Q: What does r²SCAN on HSE06 geometries give for the hafnium–hafnium complex (Hf_{Al}–Hf_{Al}) in w-AlN (charge +1, spin 1/2, about Cs symmetry, nucleus: Al with 4 N at 1.86 to 1.90 Å, 3.15 Å from the atom with the most spin, mean of 2 alike) (remark: the isotropic part lacks core polarization)?
A: The ²⁷Al isotropic hyperfine coupling constant is 16.2 MHz and the ²⁷Al anisotropic hyperfine constant b (A∥ = a + 2b) is 0.89 MHz.